Simulation summary

Calculations on Si at an Al site of the [1-10] Σ9 (221) symmetric tilt grain boundary in RuAl with the CsCl structure (substituted for Al where the boundary is most open, one solute atom per 0.80 nm² of grain boundary) with r2SCAN meta-GGA (remark: not checked against measurements) yield a segregation energy from a substitutional site in bulk RuAl (negative if bound) of 0.58 eV.
Calculations on Si substituting for Ru at the coincidence interface of RuAl(110) with Si-terminated 3C-SiC(111) (substituting on the most open Ru site, one solute atom per 1.64 nm², matched at 13:20 surface cells, rotated by 16.1°, SiC strained by 0.8% and -1.3%) with r2SCAN meta-GGA (remark: not checked against measurements; an idealized interface, with no sites tried inside the SiC; the host has moments that may be an artifact) yield a segregation energy from a substitutional site in bulk RuAl (negative if bound) of 0.40 eV.
With DFT (PBEsol), we obtain for Mn substituting for Ru at the coincidence interface of RuAl(110) with N-terminated TiN(111) (Γ = 1/1.64 atoms/nm², 13:21 interface supercell, twisted by 11.3°, TiN lattice strained 1.7% and -1.2%) (remark: not checked against measurements; an idealized interface, with no sites tried inside the TiN) a segregation energy from a substitutional site in bulk RuAl (negative if bound) (most stable site) of -0.74 eV.
Calculations on S substituting for Ru at the metastable form of the coincidence interface of RuAl(110) with O-terminated α-quartz SiO2(0001) (Γ = 1/1.26 atoms/nm², 10:6 interface supercell, twisted by 0°, SiO2 lattice strained 1.1% and -1%) with r2SCAN meta-GGA (remark: not checked against measurements; an idealized interface, with no sites tried inside the SiO2; the partner has distorted; the clean interface may be only metastable; a lower, rearranged form isn't counted; the host has moments that may be an artifact; the interface was relaxed in a higher electronic state) yield a segregation energy from a substitutional site in bulk RuAl (negative if bound) (most stable site) of -4.26 eV.
With r2SCAN meta-GGA, we obtain for aluminum substituted for ruthenium at the coincidence-site-lattice (CSL) interface of RuAl(110) and Ti(0001) (1 antisite per 1.26 nm², 10:18 surface-cell coincidence, twist 5.3°, Ti strain -2.2% and -4.2%) (remark: not checked against measurements; an idealized interface, with no sites tried inside the Ti; a lower structure may exist; a lower, rearranged form isn't counted) a segregation energy from a substitutional site in bulk RuAl (negative if bound) (most stable site) of 0.11 eV.